Calculated properties

ωB97M-V//r²SCAN+rVV10 predicts that the ligand transfer O* + TaF5 → O-TaF4* + F*, which hands F to a top Hf atom (originally bonded to 6 O) on clean (1̄11) facet of m-HfO₂ (surface unit cell of 1.31 nm²) (remark: not checked against measurements; a higher saddle may lie on the way) has a reaction barrier with respect to the adsorbed reactant of 0.64 eV, an energy of the transition state relative to the isolated reactants of -3.03 eV and a reverse barrier of 0.40 eV. r²SCAN+rVV10 predicts that the reaction Sn* + 4 F* + NH3(g) → Sn vacancy + SnF3(NH2)(g) + HF(g) at a top Sn atom (originally bonded to 6 F) on (001) facet of SnF₄ (surface unit cell of 1.65 nm²) (remark: this method missed its lab check on which materials etch) has a ΔE_rxn per atom removed (overall reaction) of 4.89 eV. LAK on r²SCAN geometries gives a Ga atom (bonded to 4 O; 2.79 Å from the defect) at interstitial H (charge +1; as a hydroxyl; nearest metals Ga at 2.5 Å, Ga at 2.5 Å, Ga at 2.8 Å, Ga at 2.9 Å and Ga at 3.2 Å) in a-Ga₂O₃ (remark: such values missed their lab check; a learned potential made the glass; includes a lasting rearrangement of the glass) a gallium-71 quadrupolar coupling C_Q of -21.2 MHz. PBEsol ΔSCF on r²SCAN+rVV10 geometries predicts that an F atom (bonded to C, and to Si of the surface) of intact adsorbed octafluorocyclobutane on bare (0001)-oriented β-Si₃N₄ surface (surface coverage 0.67 nm⁻²) (remark: its lab check passed, but had no case like this; the surface is metastable, as it has a lower form; at best metastable, as a reacted form is lower) has a F 1s BE (vs. E_vac of the adsorbate-free surface, one-point calibration to experiment) of 694.70 eV.